Computed values

surface reaction MoO2I2_ads → MoOI2_ads + O_ads on Mo(110) with 10.7 × 10¹⁴ cm⁻² of preadsorbed Si, simulation cell of 1.12 nm² in the surface plane by optB88-vdW//rev-vdW-DF2 (remark: the same calculation in rev-vdW-DF2 missed its lab check on clean surfaces' barriers; the surface itself rearranges; the layer rearranges into a higher form than its reference, and a lower one may exist; DFT didn't follow the whole path; a reactant or product has no intact minimum) → transition-state energy relative to the gas-phase reactant -3.13 eV, ΔE_TS relative to the clean surface (gas-phase reference for both) 2.61 eV
decomposition of CH3OH* to CH2OH* + H* over Ru(0001) in the presence of coadsorbed cyclopentadienyl (Cp) at 1.3 nm⁻², simulation cell of 1.59 nm² in the surface plane by RPBE//rev-vdW-DF2 (remark: any barrier to entering the layer is left out) → transition-state energy relative to the gas-phase reactant 0.95 eV